HISS + transition-state theory with r²SCAN prefactors run on V_O in a-InGaZnO4 (cooling rate 3 K/ps), sample #6, 168 atoms (remark: a learned potential made the glass; not checked against measurements) finished: log10 of the defect's diffusivity in cm²/s (charge +2, at 100 °C) = -24.0, log10 of the defect's diffusivity in cm²/s (charge +2, at 200 °C) = -19.3, log10 of the defect's diffusivity in cm²/s (charge +2, at 300 °C) = -16.2, log10 of the defect's diffusivity in cm²/s (charge +2, at 400 °C) = -14.1